Calculated properties

Task: estimate the r²SCAN+rVV10 result for a free-standing (011) film of 5 cation layers cut from polar orthorhombic (Pmn21) HfO2 (indexed on a 3.4 × 5.1 × 3.8 Å cell, with 1 × (F⁻ added on the positive face and O replaced by F on the negative face) per 43 Å² cell) (remark: not checked against measurements; includes the effect of the field from its faces' net charge; it may have no barrier to the lower form; rough, as the bare film leaves this phase; only metastable).
Answer: reaction energy per pair of surface charges added to the bare film, consuming HF and releasing H2O (negative = favorable) -0.780 eV

Q: What does HSE06 hybrid DFT give for N on O's site in ferroelectric LiTaO3 (space group R3c) (remark: an unsure finite-size correction; the host's gap is unsure; not checked against measurements)?
A: The trap level Et − Ev (4+/5+) is 1.70 eV and the trap depth Ec − Et (4+/5+) is 3.78 eV.

Task: estimate the PBEsol + defect scattering theory result for a tungsten substitutional on silicon in cobalt disilicide (space group #225) (remark: not checked against measurements).
Answer: dρ_0/dc (c → 0) 12.8 μΩ cm per at.%

Task: estimate the r2SCAN meta-GGA result for calcium- and hafnium-codoped wurtzite AlN, with 16.7% and 16.7% of cation sites occupied, respectively (cell and ions relaxed to zero stress, single Al32Ca8Hf8N48 SQS cell) (remark: the same calculation in r2SCAN+rVV10 missed its lab check).
Answer: thickness-extensional coupling factor squared, k_t² 9.2 %

Task: estimate the HSE06 on r²SCAN geometries result for a Ga atom (neighbours O at 1.81, 1.85 and 1.92 Å; nearest metal Ga at 3.10 Å; 1.89 Å from the defect) with the most spin in its sphere at an O vacancy (charge +1; the missing O was bonded to 1 In, 1 Ga and 2 Zn; nearest metals Ga at 1.9 Å, In at 2.2 Å, Zn at 2.4 Å, Zn at 2.6 Å and Ga at 3.4 Å) in a-InGaZnO4 (cooling rate 270 K/ps) (remark: not checked against measurements; a learned potential made the glass; this method's Ga and In couplings were 30 to 70% too small in two measured radicals; the isotropic part lacks core polarization; this form is never the stable one in HSE06).
Answer: ⁶⁹Ga isotropic hyperfine coupling constant 2072 MHz, gallium-69 principal hyperfine value of least magnitude 2003 MHz, ⁶⁹Ga hyperfine coupling Ayy (intermediate-magnitude principal value) 2005 MHz and principal ⁶⁹Ga hyperfine coupling constant of largest magnitude 2208 MHz

Task: estimate the binary-encounter-Bethe (BEB) theory on Hartree-Fock orbitals with an ωB97M-V threshold result for gaseous AlH(NiPr2) (name: (diisopropylamido)hydridoaluminium) (remark: not checked against measurements).
Answer: total EI cross section (8 eV) 0.240 Å², total EI cross section (10 eV) 0.814 Å², total EI cross section (12 eV) 1.50 Å², total EI cross section (15 eV) 3.36 Å², total EI cross section (20 eV) 8.11 Å² and total EI cross section (30 eV) 15.0 Å²

Q: What does HSE06 hybrid DFT give for a ruthenium substitutional on beryllium in wurtzite beryllium oxide (remark: less sure for a partly filled d or f shell; the host's gap may be too narrow)?
A: The trap level Et − Ev (+/2+) is 2.38 eV, the trap depth Ec − Et (+/2+) is 7.18 eV, the trap level Et − Ev (0/+) is 3.77 eV, the donor ionization energy (0/+) is 5.79 eV, the acceptor ionization energy (-/0) is 5.58 eV and the trap depth Ec − Et (-/0) is 3.99 eV.

Q: What does r²SCAN-D4/SMD//B3LYP-D4 with no outer waters give for the aqueous conversion of [TiF2(OH)2(H2O)2] (distorted octahedral, singlet) to [TiOF2(H2O)2] (square pyramidal, singlet) (balanced by liquid water) (remark: not checked against measurements)?
A: The standard-state Gibbs free energy change (25 °C) is 25.7 kJ mol⁻¹.

Task: estimate the ωB97M-V//ωB97X-D3(BJ) result for Hf(NH2)3⁺ formation from gas-phase HfCl(NH2)3 (e⁻ + HfCl(NH2)3 → Hf(NH2)3⁺ + Cl + 2e⁻) (remark: not checked against measurements).
Answer: thermochemical threshold at 0 K 11.32 eV

Task: estimate the DFT (PBEsol) result for perovskite CaZrO3 ((001) film at 0% biaxial strain, space group Pnma, pseudocubic axes a ≤ b, single domain at 0 K and fixed strain) (remark: not checked against measurements).
Answer: avg. static dielectric constant κ 41.0, static dielectric constant εs normal to the film plane 32.1, zero-frequency relative permittivity along a 31.6, zero-frequency dielectric constant for E ∥ b 59.4 and static permittivity εc 32.1

Q: What does ωB97M-V//ωB97X-D3(BJ) give for the gas-phase ion-pair formation e⁻ + SnMe(OH)2 → SnMe(OH)⁺ + OH⁻ + e⁻ (remark: not checked against measurements)?
A: The thermochemical threshold at 0 K is 8.93 eV.

Task: estimate the RPBE//rev-vdW-DF2 result for the reaction Ta(N(CH3)2)5(g) + 2 SiH3CH3(g) → TaSi2(s) + 5 HCN(g) + 9/2 H2(g) + 7 CH4(g) (remark: this method missed its lab check, putting depositions too far uphill).
Answer: electronic reaction energy ΔEr 2.57 eV, free energy change of the reaction at 200 °C, 1 bar of each gas -7.62 eV, free energy change of the reaction at 300 °C, 1 bar of each gas -9.47 eV and free energy change of the reaction at 400 °C, 1 bar of each gas -11.32 eV

Task: estimate the transition-state theory on r²SCAN+rVV10 result for MoO2Br2 adsorbed on TiN(111), with a full layer of O in the places of the next N, and H on one O in three (0.93 nm² cell, gas at 10 Pa) (remark: not checked against measurements; crowded by its periodic images; the adsorbed molecule is an ion).
Answer: log₁₀ of the equilibrium fractional surface coverage of the undissociated molecule at 250 °C, reactions excluded -1.4

Q: What does PBE0-D3(BJ) give for the gas-phase reaction GeH(NMe2)3 → Ge(NMe2)3 + H?
A: The bond dissociation energy at 298 K (as an enthalpy) is 318.6 kJ mol⁻¹ and the reaction entropy at 298 K and 1 bar is 116 J/(mol K).

Q: What does r²SCAN molecular dynamics give for one impact of a neutral 6.8 eV Xe atom on bare Pt(111) (incident at 30° from the normal, on a line that passes 0.92 Å from Pt at the top and 1.86 Å from Pt at the top, slab at 0 K, depths below the host's highest atom, negative above it) (remark: one trajectory, not a mean)?
A: The kinetic energy (KE) of the substrate atoms at a simulation time of 119.8 fs is 1.74 eV, the kinetic energy (KE) of the substrate atoms at a simulation time of 161.8 fs is 1.84 eV, the kinetic energy (KE) of the substrate atoms at a simulation time of 197.8 fs is 1.74 eV, the kinetic energy (KE) of the substrate atoms at a simulation time of 233.8 fs is 1.23 eV, the kinetic energy (KE) of the substrate atoms at a simulation time of 269.8 fs is 1.29 eV and the kinetic energy (KE) of the substrate atoms at a simulation time of 305.8 fs is 1.63 eV.

Task: estimate the one-shot HSE06 on r²SCAN+rVV10 orbitals and geometries result for a free-standing (101) film of 8 cation layers cut from polar orthorhombic (Pca21) ZrO2 (polar axis c, with 3 H2O taken up on each face per 37 Å² cell) (remark: not checked against measurements).
Answer: energy of the parent bulk crystal relative to the bulk monoclinic (P21/c) phase 62.4 meV per cation

Q: What does optB88-vdW//rev-vdW-DF2 give for C2H4* dissociation to 2 CH2* on the Si/Ti termination of Ti5Si3(0001) (remark: the same calculation in rev-vdW-DF2 missed its lab check; the program warned about an electronic state)?
A: The transition-state energy relative to the adsorbed reactant is 1.25 eV and the ETS relative to the gas-phase reactant is -0.61 eV.

Q: What does ωB97M-V//ωB97X-D3(BJ) give for gaseous SiCl2(C2H4) (name: dichloro(ethylene)silicon) (remark: not checked against measurements; spin-contaminated)?
A: The vertical photodetachment energy of the anion in its rearranged form is 2.69 eV.

Task: estimate the rev-vdW-DF2 result for Th2S3-type titanium(III) oxide (remark: not checked against measurements).
Answer: ΔfH at T = 298 K, harmonic, referenced to Ti(s) + O2(g) at p(O2) = 1 bar -3.077 eV/atom

Task: estimate the PBEsol + Boltzmann transport with a constant mean free path result for η-Ni2Nb3Si (r2SCAN-relaxed structure) (remark: not checked against measurements).
Answer: transverse Lorentz-force magnetoresistance Δρ/ρ (mean over three axes, B × MFP = 100 T nm) 7.0 %, transverse Lorentz-force magnetoresistance Δρ/ρ (mean over three axes, B × MFP = 1000 T nm) 120 %, longitudinal orbital MR (three-axis average, field × mean free path = 100 T nm) 4.0 % and longitudinal orbital MR (three-axis average, field × mean free path = 1000 T nm) 40 %

Q: What does HSE06+D3(BJ) give for a Se vacancy with added O near the interface of amorphous HfO2 on monolayer WSe2 (distance to interface 1 = 1.6 Å, in 1L-WSe2) (remark: one site in one model; one charge is only metastable; this method missed its lab check)?
A: The energy separation from the monolayer WSe2 VBM up to the (0/-2) transition level is 2.02 eV.

Q: What does r²SCAN-D4//ωB97X-D3(BJ) give for the vapor-phase conversion of TiCl4 and SiH(CH3)3 into TiHCl3 and SiCl(CH3)3 by exchange of ligands (remark: not checked against measurements)?
A: The ΔH of reaction at 298 K is 70.4 kJ mol⁻¹.

Q: What does r²SCAN+rVV10 give for rock salt AlN with Mg on 12.5% of the cation sites and Zr on 12.5% of the cation sites (stress-free, one quasi-random Al36Mg6Zr6N48 cell) (remark: not checked against measurements)?
A: The a-axis length is 4.167 Å.

Task: estimate the optB88-vdW//rev-vdW-DF2 result for the reaction CH3O* → HCHO* + H* on Si-terminated hexagonal MoSi2(10-11) (remark: not checked against measurements).
Answer: ΔE_rxn (species adsorbed separately) 0.23 eV

Q: What does r²SCAN+rVV10 give for BMe3 adsorbed on bare NiSi(010), in the setting Pnma, whose b is the shortest axis (coverage 0.89 × 10¹⁴ cm⁻², molecular state) (remark: the thin slab distorts; the surface is metastable, as it has a lower form)?
A: The q_ads (Bader, net) is -0.43 e and the change in surface work function due to the adsorbate is -0.62 eV.

Q: What does PBEsol on HSE06 geometries give for the vacancy-germanium pair (V_N–Ge_Si) in β-silicon nitride (charge -2, spin 1/2, on the N site with 3 Si at a mean 1.74 Å, about Cs symmetry, nucleus: Si with 3 N at 1.75 to 1.80 Å and 1 Ge at 2.43 Å, 2.43 Å from the atom with the most spin, mean of 2 alike)?
A: The net spin within the atom's Voronoi cell is 0.114 electrons.

Task: estimate the optB88-vdW//r²SCAN+rVV10 result for MoO2Cl2 adsorbed on a full inhibitor layer of bis(dimethylamino)dimethylsilane (bound by SiMe2(NMe2)2 + 2 H* → SiC4H13N* + C2H7N; 2.0 per nm²), less one molecule per cell, on amorphous WO3 with 4.1 × 10¹⁴ OH/cm² (model of W native oxide) (lateral cell area: 1.46 nm²) (remark: not checked against measurements; one patch of a glass that a learned potential made).
Answer: adsorption energy for molecular (undissociated) adsorption, negative if favorable -1.36 eV

Q: What does r2SCAN meta-GGA give for an O atom (bonded to 1 In and 2 Ga; 3.10 Å from the defect) at an O vacancy (charge 0; the missing O was bonded to 4 Ga; nearest metals Ga at 1.3 Å, Ga at 1.6 Å, Ga at 2.3 Å, Ga at 2.3 Å and Ga at 3.4 Å) in a-InGaO (In:Ga = 1:5) (remark: not checked against measurements; a learned potential made the glass; with the core hole its sign may differ)?
A: The O 1s binding energy shift without final-state effects, relative to the O average in the defect-free film is 0.29 eV and the O 1s binding energy shift in the initial-state approximation, relative to the same atom without the defect is 0.18 eV.

Q: What does r²SCAN ΔSCF on HSE06 geometries give for a Ga atom (bonded to 5 O at 1.83 to 2.04 Å; 2.6 Å from the defect's centre; 1.0 Å into the amorphous InGaZnO4 from the interface) at interstitial H (charge +1; 0.5 Å into the amorphous HfO2 from the interface) in a stack of amorphous HfO2 on amorphous InGaZnO4 (remark: atoms' shifts narrowly missed their lab check; one small model of the interface)?
A: The Ga 2p XPS peak shift toward higher binding energy from the average position inside the amorphous InGaZnO4 before the defect is introduced is 0.09 eV.

Q: What does RPBE on rescaled r²SCAN geometries give for a free-standing 0.22 nm thick (0001) film of niobium disilicide (space group #180) (number of atomic layers N = 1) (remark: this method missed its lab check on elements' work functions)?
A: The electron work function is 4.72 eV.

Q: What does r2SCAN meta-GGA give for monoclinic Hf0.5Zr0.5O2, space group P21/c, with Ce substituted on 6.25% of the cation sublattice (in-plane lattice fixed to the polar phase's (111) plane at 0% biaxial strain, most stable orientation of this phase, one Hf15Zr15Ce2O64 special quasirandom structure) (remark: not checked against measurements; the monoclinic phase is strongly distorted)?
A: The pseudocubic lattice parameter, shortest axis is 5.100 Å, the pseudocubic lattice parameter bpc, with apc ≤ bpc ≤ cpc is 5.216 Å and the longest edge of the pseudocubic cell is 5.435 Å.

Q: What does transition-state theory on rev-vdW-DF2//r²SCAN+rVV10 give for tris(acetylacetonato)ruthenium adsorbed on a full inhibitor layer of acetic acid (bound by AcOH + OH* → C2H3O2* + H2O; 3.4 per nm²) on amorphous SiO2 with 4.1 OH/nm² (lateral cell area: 1.45 nm²) (remark: not checked against measurements; crowded by its periodic images; one patch of a glass that a learned potential made; the slab has a lower form; with estimated vibrations)?
A: The Arrhenius Ea for molecular desorption at 250 °C is 0.97 eV, the log10 of the first-order rate constant for molecular desorption in s⁻¹ at 150 °C is 7.7, the log10 of the first-order rate constant for molecular desorption in s⁻¹ at 250 °C is 9.9 and the log10 of the first-order rate constant for molecular desorption in s⁻¹ at 350 °C is 11.4.